Computed values

1. α-cristobalite SiO2(101) with 4.9 single silanols per nm², band of the Si-O stretch of OH bonded to La and Si (one mode per cell) at the reacting site after the step La-O-H* + Hf(NMe2)4 → La-O-Hf(NMe2)3* + HNMe2 (earlier: LaCp3 binds at O-H and loses Cp as CpH, then H2O replaces the grafted group's Cp with OH, releasing CpH (twice)), 1.6 nm² cell: DFT-PBEsol (remark: not checked against measurements; another conformer than in r2SCAN+rVV10; other bonds also changed, which the equation doesn't show; the product may have lower forms; rough, from few k-points) total in-plane IR intensity per cell (both components added) 190 km/mol